Relaxed structures from a DFT study of these cases:
- a 2-atom Nb cluster on bare wurtzite ZnO(10-10)
- a single Nb adatom on bare wurtzite ZnO(10-10)
- a 3-atom Nb cluster on bare wurtzite ZnO(10-10)
- a 4-atom Nb cluster on bare wurtzite ZnO(10-10)
- a 5-atom Nb cluster on bare wurtzite ZnO(10-10)
- a 6-atom Nb cluster on bare wurtzite ZnO(10-10)

They can include metastable forms and reference structures, such as a clean host or a free molecule. Learned potentials proposed many of the starting structures, and made any amorphous part.

A slab (Nb6O64Zn64), relaxed in PBEsol with the first 64 atoms held:
134
Lattice="12.9027 0 0 0 10.3924 0 0 0 27.8" pbc="T T F"
O 1.607 1.972 2
O 4.833 1.972 2
O 8.059 1.972 2
O 11.284 1.972 2
O 1.607 7.168 2
O 4.833 7.168 2
O 8.059 7.168 2
O 11.284 7.168 2
Zn 1.607 0.163 2.344
Zn 4.833 0.163 2.344
Zn 8.059 0.163 2.344
Zn 11.284 0.163 2.344
Zn 1.607 5.359 2.344
Zn 4.833 5.359 2.344
Zn 8.059 5.359 2.344
Zn 11.284 5.359 2.344
Zn 3.22 2.578 2.815
Zn 6.446 2.578 2.815
Zn 9.671 2.578 2.815
Zn 12.897 2.578 2.815
Zn 3.22 7.774 2.815
Zn 6.446 7.774 2.815
Zn 9.671 7.774 2.815
Zn 12.897 7.774 2.815
O 3.22 4.541 2.964
O 6.446 4.541 2.964
O 9.671 4.541 2.964
O 12.897 4.541 2.964
O 3.22 9.737 2.964
O 6.446 9.737 2.964
O 9.671 9.737 2.964
O 12.897 9.737 2.964
O 3.22 1.941 4.765
O 6.446 1.941 4.765
O 9.671 1.941 4.765
O 12.897 1.941 4.765
O 3.22 7.137 4.765
O 6.446 7.137 4.765
O 9.671 7.137 4.765
O 12.897 7.137 4.765
Zn 3.22 5.179 4.878
Zn 6.446 5.179 4.878
Zn 9.671 5.179 4.878
Zn 12.897 5.179 4.878
Zn 3.22 10.376 4.878
Zn 6.446 10.376 4.878
Zn 9.671 10.376 4.878
Zn 12.897 10.376 4.878
Zn 1.607 2.556 5.675
Zn 4.833 2.556 5.675
Zn 8.059 2.556 5.675
Zn 11.284 2.556 5.675
Zn 1.607 7.752 5.675
Zn 4.833 7.752 5.675
Zn 8.059 7.752 5.675
Zn 11.284 7.752 5.675
O 1.607 4.53 5.758
O 4.833 4.53 5.758
O 8.059 4.53 5.758
O 11.284 4.53 5.758
O 1.607 9.726 5.758
O 4.833 9.726 5.758
O 8.059 9.726 5.758
O 11.284 9.726 5.758
O 1.674 7.117 7.533
O 4.84 1.933 7.605
O 8.015 1.914 7.578
O 11.306 1.917 7.573
O 1.63 1.955 7.596
Zn 1.643 5.148 7.641
Zn 7.968 5.202 7.582
Zn 11.342 5.213 7.57
O 4.816 7.165 7.631
O 8.017 7.17 7.602
O 11.246 7.172 7.566
Zn 7.996 10.336 7.619
Zn 1.691 10.378 7.605
Zn 11.269 10.35 7.598
Zn 4.834 5.179 7.662
Zn 4.826 10.336 7.683
O 9.663 4.46 8.296
Zn 0.039 7.809 8.29
Zn 9.66 2.506 8.386
Zn 0.001 2.598 8.44
Zn 3.239 2.6 8.502
Zn 6.439 2.591 8.511
Zn 6.427 7.819 8.543
Zn 9.629 7.788 8.494
O 0.011 9.777 8.516
O 12.887 4.544 8.57
Zn 3.185 7.772 8.571
O 9.66 9.759 8.589
O 3.228 4.569 8.651
O 6.463 4.569 8.667
O 3.204 9.754 8.699
O 6.456 9.789 8.705
Zn 9.708 5.031 10.058
O 0.125 7.148 10.097
Zn 0.155 0.106 10.257
Zn 9.542 0.135 10.339
O 9.75 6.981 10.317
O 12.867 2.028 10.442
O 9.679 2.075 10.419
Zn 0.025 5.226 10.435
O 3.202 1.951 10.459
O 6.519 1.991 10.499
O 3.073 7.209 10.541
O 6.348 7.249 10.477
Zn 6.49 0.007 10.633
Zn 3.225 5.227 10.594
Zn 6.468 5.277 10.573
Zn 3.193 10.375 10.637
Zn 4.836 2.793 11.015
Zn 11.454 7.69 10.979
Zn 1.625 2.846 11.05
Zn 8.062 2.927 11.083
Zn 11.294 2.904 11.079
Zn 4.691 8.024 11.077
O 4.871 4.608 11.394
O 11.184 4.779 11.427
O 11.2 9.761 11.44
O 1.554 4.656 11.455
O 8.262 4.785 11.453
Zn 1.446 7.685 11.513
O 4.851 9.835 11.472
O 1.457 9.906 11.617
O 8.229 9.867 11.645
Zn 7.637 7.829 11.76
Nb 9.655 6.338 12.404
Nb 9.783 8.97 12.789
Nb 12.698 9.369 12.797
Nb 12.108 6.882 13.425
Nb 10.184 7.154 14.94
Nb 11.317 9.186 14.965

A slab (Nb6O64Zn64), relaxed in rev-vdW-DF2 with the first 64 atoms held:
134
Lattice="12.9027 0 0 0 10.3924 0 0 0 27.8" pbc="T T F"
O 1.607 1.972 2
O 4.833 1.972 2
O 8.059 1.972 2
O 11.284 1.972 2
O 1.607 7.168 2
O 4.833 7.168 2
O 8.059 7.168 2
O 11.284 7.168 2
Zn 1.607 0.163 2.344
Zn 4.833 0.163 2.344
Zn 8.059 0.163 2.344
Zn 11.284 0.163 2.344
Zn 1.607 5.359 2.344
Zn 4.833 5.359 2.344
Zn 8.059 5.359 2.344
Zn 11.284 5.359 2.344
Zn 3.22 2.578 2.815
Zn 6.446 2.578 2.815
Zn 9.671 2.578 2.815
Zn 12.897 2.578 2.815
Zn 3.22 7.774 2.815
Zn 6.446 7.774 2.815
Zn 9.671 7.774 2.815
Zn 12.897 7.774 2.815
O 3.22 4.541 2.964
O 6.446 4.541 2.964
O 9.671 4.541 2.964
O 12.897 4.541 2.964
O 3.22 9.737 2.964
O 6.446 9.737 2.964
O 9.671 9.737 2.964
O 12.897 9.737 2.964
O 3.22 1.941 4.765
O 6.446 1.941 4.765
O 9.671 1.941 4.765
O 12.897 1.941 4.765
O 3.22 7.137 4.765
O 6.446 7.137 4.765
O 9.671 7.137 4.765
O 12.897 7.137 4.765
Zn 3.22 5.179 4.878
Zn 6.446 5.179 4.878
Zn 9.671 5.179 4.878
Zn 12.897 5.179 4.878
Zn 3.22 10.376 4.878
Zn 6.446 10.376 4.878
Zn 9.671 10.376 4.878
Zn 12.897 10.376 4.878
Zn 1.607 2.556 5.675
Zn 4.833 2.556 5.675
Zn 8.059 2.556 5.675
Zn 11.284 2.556 5.675
Zn 1.607 7.752 5.675
Zn 4.833 7.752 5.675
Zn 8.059 7.752 5.675
Zn 11.284 7.752 5.675
O 1.607 4.53 5.758
O 4.833 4.53 5.758
O 8.059 4.53 5.758
O 11.284 4.53 5.758
O 1.607 9.726 5.758
O 4.833 9.726 5.758
O 8.059 9.726 5.758
O 11.284 9.726 5.758
O 4.84 1.933 7.629
O 8.017 1.913 7.598
O 11.305 1.915 7.589
O 1.63 1.956 7.617
Zn 7.969 5.187 7.609
Zn 11.336 5.203 7.593
O 1.673 7.119 7.553
O 8.017 7.167 7.62
O 11.244 7.174 7.588
Zn 7.997 10.324 7.646
Zn 11.27 10.338 7.621
Zn 1.692 10.368 7.632
Zn 1.647 5.138 7.664
Zn 4.834 5.169 7.691
O 4.818 7.167 7.654
Zn 4.827 10.327 7.715
Zn 9.662 2.491 8.45
O 9.664 4.459 8.36
Zn 0.038 7.789 8.361
Zn 12.901 2.581 8.501
Zn 3.238 2.581 8.568
Zn 6.443 2.572 8.577
O 12.886 4.542 8.612
Zn 3.185 7.758 8.631
Zn 6.431 7.799 8.609
Zn 9.626 7.765 8.561
O 0.012 9.772 8.57
O 9.663 9.752 8.64
O 3.228 4.564 8.706
O 6.463 4.564 8.721
O 3.203 9.753 8.757
O 6.459 9.783 8.761
Zn 9.692 5.02 10.14
O 0.129 7.143 10.185
Zn 0.146 0.088 10.33
Zn 9.553 0.101 10.416
O 9.723 6.981 10.41
O 3.199 1.947 10.539
O 12.86 2.025 10.512
O 9.689 2.057 10.489
Zn 0.024 5.198 10.49
O 6.524 1.973 10.575
Zn 6.473 5.25 10.65
O 3.078 7.194 10.61
O 6.359 7.236 10.556
Zn 3.228 5.198 10.668
Zn 3.192 10.357 10.721
Zn 6.497 10.37 10.717
Zn 11.445 7.655 11.084
Zn 1.616 2.805 11.224
Zn 4.841 2.75 11.18
Zn 4.696 7.98 11.232
Zn 8.076 2.862 11.261
Zn 11.289 2.863 11.26
O 4.874 4.591 11.509
O 11.183 4.771 11.531
O 1.545 4.649 11.563
O 8.262 4.749 11.562
O 11.219 9.739 11.551
O 4.852 9.816 11.584
Zn 1.462 7.601 11.662
O 1.447 9.944 11.734
O 8.247 9.858 11.755
Zn 7.618 7.791 11.911
Nb 9.657 6.295 12.546
Nb 9.793 8.947 12.924
Nb 12.727 9.345 12.912
Nb 12.129 6.828 13.55
Nb 10.204 7.108 15.086
Nb 11.349 9.164 15.103
